## nitrogen-containing SiO₂ on the ±(0001) surfaces of 4H-SiC, C atom (bonded to 4 Si at 1.72 to 1.85 Å; 7.1 Å from the defect's centre; 1.8 Å into the 4H-SiC from the interface at the Si face (0001) of 4H-SiC) at interstitial H (charge -1; 5.3 Å into the amorphous SiO2 from the interface at the Si face (0001) of 4H-SiC) in a stack
HSE06 hybrid DFT results
remark: one small model of the interface; atoms move off their sites
ground-state IAO charge of C: -1.12 e